Ag6PdF12 (space group R-3, #148) was studied in DFT (r2SCAN), where its volume per atom equals 14.7 A^3/atom. Within DFT (r2SCAN), Ba8Sr2AgAu3O16 (space group P-4m2) is found to have a volume per atom of 17.1 A^3/atom. Within DFT (PBEsol), Sc4HfN5 (space group Immm, #71) is found to have a volume per atom of 11.2 A^3/atom. Within DFT (r2SCAN), Pd5Sn2 (space group Pnma, #62) is found to have a volume per atom of 16.4 A^3/atom.